Q: What does DFT (r2SCAN) give for Nb6RhZn in I4/mmm, #139?
A: The interband ε2 (0.5 eV) is 152, the interband ε2 (0.75 eV) is 78, the interband ε2 (1 eV) is 57, the interband ε2 (1.25 eV) is 42, the interband ε2 (1.5 eV) is 31 and the interband ε2 (2 eV) is 29.